Crystal, Case, Method, Remark, Result
non-crystalline InGaZnO4 carrying 6.9 OH per nm² of surface, "C atom (in C5H8InO3; bonded to H and 2 C) of the adsorbed product of the step O-In(acac)2* + H2O → O-In(OH)(acac)* + Hacac (earlier: In(acac)3 binds at O-H and loses acac as Hacac), coverage 0.86 per nm²", PBEsol ΔSCF on r2SCAN+rVV10 geometries, "its lab check passed, but had no case like this; one small patch, and a learned potential made the glass; the surface is metastable, as it has a lower form; the product may have lower forms", binding energy Eb of the carbon 1s level with respect to the vacuum level of the surface without adsorbates (calibrated to one measured line) 288.90 eV
isolated Na⁰–Re⁰ atom pair, "lowest electronic state found, spin-unrestricted", scalar-relativistic MP2, unlike r2SCAN's, net number of unpaired spins at a separation of 2.6 Å 6
Hf2Si2O5N2 with an amorphous structure, "reaction Si-O + H2O → Si-OH + H-O of one molecule with one Si-O bond, at one 1.64 Å bond picked for a low transition state, with the attacked Si bonded to 3 O and 1 N, and the leaving O to 1 Si and 2 Hf at angles of 90° and 138° to the bond", transition-state theory on r2SCAN+rVV10, not checked against measurements; a learned potential made the glass; other bonds change too; may be several orders of magnitude too high; the search is unsure in glasses with a metal; the attacked bond doesn't fully break; no tunnelling or back reaction, log10 of the number of reactions per bond per second at 25 °C when equilibrated with the gas at 1 bar 3.0
dissociation of adsorbed HBr into adsorbed Br and H on Si-terminated Mo3Si(110), -, RPBE//rev-vdW-DF2, -, Ea from the adsorbed reactant 0.07 eV; transition-state energy referenced to the vapor-phase reactant 0.16 eV
Ti–ligand bond breaking in Ti(N(CH3)2)(NH3)* to produce Ti(NH3)* + N(CH3)2* on the N/Ti-terminated TiN(100) slab, -, rev-vdW-DF2, this method puts whole depositions too far uphill, "surface reaction energy ΔE, each adsorbate in its own cell 1.33 eV"
Na atom occupying an Ti site in amorphous Ti42Si8N50, mean over sites, RPBE on r2SCAN geometries, not checked against measurements; a learned potential made the glass; other atoms move most in some hops; some hops don't start from their lowest state; only 2 sites gave a value; sites were chosen for an easy hop of the host's atom, vacancy-hop activation energy relative to Ti self-diffusion (migration barrier difference minus binding energy) -0.25 eV
reaction Cu(dmap)2* → Cu(dmap)* + dmap* on Al-terminated θ-CuAl2(001) precovered with 15.9 Al per nm², "1.83 nm² cell, dmap: 1-dimethylamino-2-propoxide", rev-vdW-DF2, the surface itself rearranges, "dTS(Cu-N), breaking bond 2.73 Å; magnitude of the imaginary frequency at the transition state in the rigid-slab approximation 14 cm-1; ZPVE correction to the forward barrier height 0.02 eV"
rock-salt MgO with 2 Be for Mg in 16 formula units, "one quasi-random cell, (001) film at -2% biaxial strain, space group P1, pseudocubic axes a ≤ b", LDA, not checked against measurements, "lattice parameter a 4.053 Å; lattice constant b 4.061 Å; lattice parameter c 4.188 Å; unit-cell volume per formula unit (V/Z) 17.23 Å^3; largest deviation of α, β or γ from 90° 0.5 degrees"
gas-phase dissociative electron attachment e⁻ + WF5(NEt2) → WF4(NEt2)⁻ + F, -, PBE0-D3(BJ)//ωB97X-D3(BJ), not checked against measurements, thermodynamic threshold (T = 0 K) 3.09 eV
amorphous Si3N4 with 4.3 NH2 and 4.3 NH per nm², "MoO2Cl2 adsorbed on a full inhibitor layer of acetic acid (bound by AcOH + NH2* → C2H3O2* + NH3; 4.3 per nm²), less one molecule per cell,, 1.16 nm² cell, gas at 10 Pa", transition-state theory on ωB97M-V//r2SCAN+rVV10, not checked against measurements; one patch of a glass that a learned potential made; the slab has a lower form; with estimated vibrations, "log10 θeq of the intact molecule at 400 °C, neglecting reactions -3.2"
HCl adsorbed on bare monoclinic HfO2(001), "coverage 0.95 per nm², reacted: split into Cl (on Hf) and H (on O), 1 Cl-H bond opened", ωB97M-V//r2SCAN+rVV10, "not checked against measurements; the surface is metastable, as it has a lower form", reactive adsorption energy relative to the gas-phase molecule (negative = exothermic) -3.09 eV
interfacial F at coincident Cu(111)/Ru(0001), "one solute atom per 0.72 nm², matched at 13:12 surface cells, rotated by 16.1°, Ru strained by -2.7% and -2.7%", RPBE, "not checked against measurements; an idealized interface, with no sites tried inside the Ru", "segregation energy at the most stable site, relative to a substitutional site in bulk Cu (negative = favorable segregation) -0.41 eV"